F at the Σ5 (001) twist grain boundary in fcc Cu, most stable site, one solute atom per 0.64 nm² | DFT-r2SCAN | shortest F-Cu distance from the solute 2.02 Å | Bader charge of the F solute -0.76 e | Voronoi volume of the F solute 12.5 Å³
Mg in place of one N atom 2.4 Å below the N-terminated ε-TaN(10-11) surface, Mg relaxes off the site | rev-vdW-DF2 (remark: this method missed its lab check on pure metals; metastable, as the impurity lies over 1 eV lower away from the site) | substitution energy (Mg taken from solid Mg, N returned to gaseous NH3 minus 3/2 H2) 8.25 eV